Calculated properties

HfAuB4 (hafnium gold boride) in P6/mmm
functional: mBEEF
formation enthalpy: -0.07 eV atom⁻¹

Cu2MnGeS4 in I-42m, +2% biaxial strain in the (001) plane, other dimensions held
functional: r²SCAN
net spin moment: 0.62 μB/atom

NdPd2Sn2 in I4/mmm
functional: PBEsol
remark: doubtful: the cell may not be fully relaxed
lattice parameter a: 4.539 Å

CaAu2GeS2Se2 in C2, -2.4% biaxial strain in the (100) plane
functional: r2SCAN+D3(BJ)
hole effective mass (harmonic mean over directions): 0.573 m0
energy relative to the unstrained structure: 4.132 meV atom⁻¹
mean in-plane stress σ_∥ (positive = tensile): -1.095 GPa